Compound, Symmetry, Method, Result
CaTe2O5, P21/c, r²SCAN, electron effective mass along an axis tilted 5 degrees from [101] 0.69 m₀; b-axis electron effective mass 0.89 m₀; electron effective mass along an axis tilted 5 degrees from [10−1] 2.3 m₀
BaAu2Ge2, P4/nmm, r²SCAN, absorption cross section per unit volume of a small sphere in water from 400 to 700 nm 21 μm²/μm³; absorption cross section per unit volume of a small sphere in water from 700 to 1350 nm 6.8 μm²/μm³
CaRuSn4, I4/mcm, r²SCAN, L* (CIELAB colour) 74; color coordinate a* 8; CIE b* 2; C*_ab 9
Mg4In10Ga, I4/m, r²SCAN, theoretical bandgap energy 0.00 eV